Q: What does DD-r²SCANH give for carbon dioxide (space group P4_2/mnm, #136) (at 2 gigapascals)?
A: The calculated band gap is 11.63 eV.